Task: estimate the r2SCAN+rVV10 with HSE06 band edges result for an Al substitutional on Sn in CdCu2S2SnTe2 (Fmm2, #42) (defect formation energy minimized over growth conditions).
Answer: ΔH_f (E_F = E_VBM + E_g/2) 0.76 eV

Task: estimate the r2SCAN with HSE06 band edges result for a Eu substitutional on Pb in O9Pb3Ti2Zr (Pmm2, #25) (1a site at x = 0, y = 0, z = 0, growth conditions giving the lowest defect formation energy).
Answer: ΔH_f (E_F = E_VBM + E_g/2) 0.11 eV